Calculated properties

Formula; Case; Method; Remark; Shift in adsorption energy vs. the clean surface (positive if weaker) [eV]
NiCl2 on NiSi2(111) with Si termination and an Cl precoverage of 8.7 per nm²; slab area 1.15 × 10⁻¹⁴ cm² per cell; RPBE//rev-vdW-DF2; "the same calculation in rev-vdW-DF2 missed its lab check on clean surfaces; the surface itself rearranges; it may split as it lands"; 3.43
N2 adsorbed on Ru(0001) precovered with 1.3 hfac per nm²; 1.59 nm² cell, hfac: hexafluoroacetylacetonate; RPBE//rev-vdW-DF2; "the same calculation in rev-vdW-DF2 missed its lab check on clean surfaces; the clean surface's cell may differ in width"; 0.09
C-precovered Mo(321) (7.2 C per nm²) with adsorbed N(CH3)2; slab area 1.67 × 10⁻¹⁴ cm² per cell; r²SCAN+rVV10//rev-vdW-DF2; "the same calculation in rev-vdW-DF2 missed its lab check on clean surfaces; the surface itself rearranges; the clean surface's cell may differ in width"; -0.38
atomic Cl adsorbed on Co/Si-terminated CoSi(100) precovered with 1.9 (Cp) per nm²; 1.56 nm² cell; r²SCAN+rVV10//rev-vdW-DF2; "the same calculation in rev-vdW-DF2 missed its lab check on clean surfaces; the slab's lower magnetic state isn't used; the clean surface's cell may differ in width"; -0.05
SiH2I on tetragonal MoSi2(112), Si-terminated, precovered with C6H6 (1.8 nm⁻²); slab area 1.65 × 10⁻¹⁴ cm² per cell; rev-vdW-DF2; "this method missed its lab check on clean surfaces; the clean surface's cell may differ in width"; 0.01
SiCl4 on Si-terminated MnP-type RhSi(011) (cell axes b < a < c) pre-covered with 20.2 Rh/nm²; slab area 1.58 × 10⁻¹⁴ cm² per cell; rev-vdW-DF2; "this method missed its lab check on clean surfaces; it binds differently on the clean surface"; -0.39
CH2OH adsorbed on the Ir(211) surface with 1.6 preadsorbed EtCp ligands per nm²; slab area 1.82 × 10⁻¹⁴ cm² per cell; RPBE//rev-vdW-DF2; "the same calculation in rev-vdW-DF2 missed its lab check on clean surfaces; an adsorbed state may be short-lived; the clean surface's cell may differ in width"; 0.24
MoO on Mo3Si(110) with Si termination and an O precoverage of 11.8 per nm²; slab area 1.35 × 10⁻¹⁴ cm² per cell; RPBE//rev-vdW-DF2; "the same calculation in rev-vdW-DF2 missed its lab check on clean surfaces; the surface itself rearranges; the layer rearranges into a higher form than its reference, and a lower one may exist; the layer has a lower arrangement that the search missed; the clean surface was searched harder than the layer"; 0.91